1. GaN, Co incorporated on the Ga sublattice, defect density 1e20 cm-3, -1 charge state, 3 unpaired spins, electron-phonon scattering not included: r2SCAN + T-matrix and Boltzmann transport (remark: this method missed its lab check on dopants that give free carriers; the defect's scattering is probably a little low; leaves out scattering by the defect's spin or reorientation) lattice thermal conductivity perpendicular to the c axis at 300 K 189 W/(m·K), κph(300 K) along c 190 W/(m·K)
2. surface-hydroxylated α-Al2O3(0001) with bridge-bonded OH at an areal density of 15.3 nm⁻², band of the bend of OH bonded to two Al (the 3rd highest in wavenumber of 4 such; 2 modes per cell) at the reacting site after the step O-H* + Hf(MeCp)2Me(OMe) → O-Hf(MeCp)2(OMe)* + CH4, 1.4 nm² surface cell: rev-vdW-DF2 (remark: such values missed their lab check in r2SCAN+rVV10; the product may have lower forms; less sure, as it couples to atoms that were held) intensity-weighted centroid of the harmonic frequencies 672 cm-1